Simulation summary

Formula & Symmetry & System & Theory & Remark & Result \\
\hline
bare CoSi2(111), ending in a Si-Co-Si trilayer & - & Si atom (bonded to 4 O, and to Co of the surface) of intact adsorbed Si(OEt)4, coverage 0.91 per nm² & r2SCAN+rVV10 & - & length of the shortest silicon–oxygen bond 1.67 Å; distance from Si to its farthest bonded O neighbor 1.87 Å; Si–Co bond length to the surface 2.33 Å; z − z(top heavy atom of the adsorbate-free surface) 1.7 Å \\
clean AlN(10-10) surface & - & ordered monolayer of the thiol C8H18S (R-SH → RS* + H*, R = octyl, H* on a surface anion), 3.24 molecules per nm², 1 per cell & optB88-vdW on rev-vdW-DF2 geometries & this kind of calculation missed its lab check; such changes were mostly too negative & change in work function after coating, taken as the vacuum-level step with band bending neglected -0.89 eV \\
Ru(cymene)(chd) adsorbed on Ru(0001) precovered with 3.8 NH per nm² & - & 1.59 nm² cell, chd: 1,3-cyclohexadiene, cymene: p-cymene & rev-vdW-DF2 & this method missed its lab check on clean surfaces; it binds differently on the clean surface & change in adsorption energy relative to the clean surface (positive = weaker binding) 0.75 eV \\
gas-phase reaction AlEt3 + H2O → AlEt2(OH) + C2H6 & - & - & r2SCAN-D4//PBE0-D3(BJ) & not checked against measurements; the reactants first form a complex; the barrier from the reactants' complex may be much higher & H$_{TS}$ − ΣH(separated reactants) at 298 K, one step -34.8 kJ mol⁻¹ \\
a-InGaZnO (In:Ga:Zn = 5:1:3) & - & O atom (neighbours Ga at 1.89 Å (which has 4 O), Zn at 2.02 Å (4 O), In at 2.24 Å (6 O), In at 2.42 Å (5 O); 2.7 Å from the defect) at an O vacancy (charge 0; the missing O was bonded to 4 In; nearest metals In at 1.7 Å, In at 1.9 Å, In at 2.1 Å, In at 2.6 Å and Zn at 3.2 Å) & r2SCAN with a full core hole & such values missed their lab check; a learned potential made the glass; it may ionize in a larger cell & change in oxygen K-edge X-ray absorption onset energy from that of the same atom without the defect 0.01 eV; O K-edge XAS spectral centroid relative to that of the same atom in the absence of the defect -0.39 eV \\
a-SiCN:H with 39 at.% H (modeled as Si$_{36}$N$_{22}$C$_{28}$H$_{54}$) & - & reaction Si-H + H2O → Si-OH + H2 of one molecule with one Si-H bond, at one 1.5 Å bond picked for a low transition state, with the attacked Si bonded to 1 H, 1 N and 2 C, and the leaving H to 1 Si & r2SCAN+rVV10 & this method missed its lab check on reaction energies; the glass is a bond-switching model & reaction energy (relative to the gas-phase molecule and pristine glass, by-product in the gas phase, negative if exothermic) -1.15 eV \\
NH$_{2}$⁻ formation from SnF(NH$_{2}$)$_{2}$ by gas-phase DEA with loss of neutral SnF(NH$_{2}$) & - & - & PBE0-D3(BJ)//ωB97X-D3(BJ) & not checked against measurements & thermodynamic threshold (T = 0 K) 0.63 eV \\
single adsorbed molybdenum atom on a pseudomorphic molybdenum double layer supported on W(110) & - & - & transition-state theory on RPBE with r2SCAN+rVV10's prefactor & not checked against measurements; the added element's arrangement is assumed & per-path rate constant for hopping in the lowest-barrier direction at 25 °C 180 s⁻¹; per-path rate constant for hopping in the lowest-barrier direction at 100 °C 19000 s⁻¹; per-path rate constant for hopping in the lowest-barrier direction at 250 °C 3.9e+06 s⁻¹; per-path rate constant for hopping in the lowest-barrier direction at 400 °C 7.3e+07 s⁻¹ \\
CHNH adsorbed on Si-terminated C49-TiSi2(021) (axes a < c < b) & - & - & RPBE//rev-vdW-DF2 & the same calculation in rev-vdW-DF2 missed its lab check & formation energy relative to CH$_{4}$(g), NH$_{3}$(g) and H$_{2}$(g) 1.74 eV \\
reaction Co(acac)3* → Co(CH3C(O)CHC(CH2)O)(acac)2* + H* on Al/Co-terminated CoAl(110) & - & acac: acetylacetonate & harmonic transition-state theory on RPBE//rev-vdW-DF2 & the reactant is unbound in this method, so this means little & log10(k$_{f}$/s⁻¹) at 200 °C 10.1; log10(k$_{f}$/s⁻¹) at 300 °C 10.6; log10(k$_{f}$/s⁻¹) at 400 °C 10.9 \\
O$_{2}$ interstitial in amorphous Ga$_{2}$O$_{3}$ & - & charge -1, as a superoxide ion, with O bonded to Ga at 1.91 Å, and O bonded to Ga at 2.13 Å & r²SCAN & a learned potential made the glass & d_O–O 1.322 Å; highest harmonic vibrational frequency of the defect atoms (host fixed) 1169 cm^-1; Bader charge averaged over those O atoms -0.36 e \\
C vacancy with 4 N in place of 4 Si beside it near the interface of SiO2 on the polar faces of 4H-SiC & - & 3.8 Å into the 4H-SiC from interface 1, the Si face, (0001), of 4H-SiC against SiO2 & HSE06 & one site in one model; includes a wider rearrangement of the stack; not checked against measurements & passivation reaction energy (negative if exothermic) exchanging atoms with N2 molecules and Si (Fermi level at mid-gap of 4H-SiC) 7.67 eV \\
P42/nmc tetragonal ZrO$_{2}$, Mg on 6.25% of cation sites, compensating O vacancies on 3.12% of O sites & - & clamped to the polar phase's (111) plane at +2% biaxial strain, in its own lowest orientation, one quasi-random Zr30Mg2O62 cell & r2SCAN+rVV10 & the tetragonal cell is distorted, and is tetragonal only on average & average Z*$_{Born}$(Mg) 2.24 e; average Z*$_{Born}$(Zr) 5.30 e; average Z*$_{Born}$(O) -2.64 e \\
PF$_{2}$* -> PF* + F* on RhSi(011) with the MnP structure, Si-terminated, in the b < a < c setting & - & - & rev-vdW-DF2 & this method missed its lab check & E$_{a}$ from the adsorbed reactant 0.27 eV \\
single Ru-for-Si substitution in the terminating Si plane of TaSi$_{2}$(10-12) & - & Ru relaxes off the site & rev-vdW-DF2 & this method missed its lab check on pure metals & substitution energy of Ru for Si relative to bulk Ru and bulk Si 1.89 eV; segregation energy ΔE$_{seg}$ referenced to a like site 4.2 Å beneath the surface (negative values favour this site) 0.23 eV \\
a-SiCN:H with 21 at.% H (modeled as Si$_{46}$N$_{32}$C$_{26}$H$_{28}$) & - & reaction Si-H + HF → Si-F + H2 of one molecule with one Si-H bond, at one 1.48 Å bond picked for a low product, with the attacked Si bonded to 1 H and 3 N, and the leaving H to 1 Si & PBE0-D3(BJ) on r2SCAN+rVV10 geometries & not checked against measurements; the glass is a bond-switching model; this glass's gap and easiest reactions may be those of defects & E(pre-reaction complex) − E(empty glass) − E(free molecule) -0.42 eV \\
Sc$_{4}$Rh$_{7}$Ge$_{6}$ & Im-3m & r2SCAN structure & r2SCAN + Boltzmann transport with a constant mean free path & this method missed its lab check & apparent Hall density at T = 295 K based on the magnitude of the average R$_{H}$ 1.31 ×10²² cm⁻³; carrier Hall mobility normalised to a mean free path of 1 nm at 295 K 2.25 cm²/(V s) \\
baddeleyite-type HfO$_{2}$ & - & N-on-O substitution (N$_\text{O}$), on the O site with 4 Hf neighbours at a mean 2.20 Å, net spin 1 μB at charge 0 and 0 μB at charge -1, in a metastable form at charge 0 & r²SCAN & one charge is never the lowest (negative U); such energies were too low in their lab check & classical (Franck-Condon) emission energy for radiative electron capture at charge 0 2.64 eV \\
gas-phase electron-impact dissociative ionization e + SbOCl$_{2}$ → SbOCl⁺ + Cl + 2e & - & - & CCSD(T)//ωB97X-D3(BJ) & not checked against measurements & thermodynamic threshold (T = 0 K) 11.66 eV \\
wurtzite AlN with Ca on 25% of the cation sites and Si on 25% of the cation sites & - & stress-free, one quasi-random Al24Ca12Si12N48 cell & LDA & - & ε$_{11}$^S (static, ⊥ c) 11.39; static k value along c at fixed strain 12.27 \\
δ-NbNi$_{3}$ & - & r2SCAN structure, axes a < c < b & HSE06 + Boltzmann transport with a constant relaxation time & the same calculation in r2SCAN missed its lab check on Hall coefficients for a constant mean free path; a component's sign depends on the scattering that is assumed; so anisotropic that a polycrystal's value can lie far from the mean & ordinary Hall coefficient for B ∥ a and ω$_{cτ}$ ≪ 1 at 295 K (R$_{H}$ < 0 for electrons) 6.23 ×10⁻¹⁰ m³/C; normal Hall coefficient at 295 K (low field along b, negative for n-type conduction) 3.45 ×10⁻¹⁰ m³/C; 295 K low-field ordinary Hall coefficient (B along c, electrons negative, holes positive) 2.02 ×10⁻¹⁰ m³/C; low-field ordinary Hall constant at 295 K, averaged over field directions (positive if hole-like) 3.90 ×10⁻¹⁰ m³/C \\
amorphous In-Ga oxide (In:Ga = 3:1) & - & In atom (bonded to 6 O; to 5 O without the defect; 3.88 Å from the defect) at interstitial H (charge +1; as a hydroxyl; nearest metals In at 2.6 Å, In at 2.7 Å, In at 2.8 Å, In at 2.9 Å and In at 3.0 Å) & HSE06 on r2SCAN geometries & such values missed their lab check, which had only other elements; a learned potential made the glass; includes a lasting rearrangement of the glass & ¹¹⁵In quadrupolar coupling constant C_Q 301 MHz \\
LaCl3(10-10) & - & reaction La(OiPr)2* + Cl* → La vacancy + LaCl(OiPr)2(g) at a top La atom (originally bonded to 8 Cl), 1.96 nm² cell & rev-vdW-DF2//r2SCAN+rVV10 & not checked against measurements & ΔE$_{des}$ of the etch product 4.57 eV \\
a-InGaZnO (In:Ga:Zn = 1:2:1) & - & O atom (neighbours Ga at 1.85 Å (which has 4 O), In at 2.12 Å (6 O), In at 2.13 Å (3 O); 3.08 Å from the defect) at an O vacancy (charge +1; the missing O was bonded to 1 In and 2 Ga; nearest metals In at 1.7 Å, Ga at 2.0 Å, Ga at 2.0 Å, Ga at 3.6 Å and Ga at 3.8 Å) & HSE06 on r2SCAN geometries & not checked against measurements; a learned potential made the glass; this form is never the stable one in HSE06 & isotropic ¹⁷O hyperfine constant a$_{iso}$ -33.4 MHz; principal ¹⁷O hyperfine coupling constant of smallest magnitude -22.5 MHz; principal ¹⁷O hyperfine coupling constant of intermediate magnitude -22.8 MHz; principal ¹⁷O hyperfine coupling constant of largest magnitude -54.8 MHz \\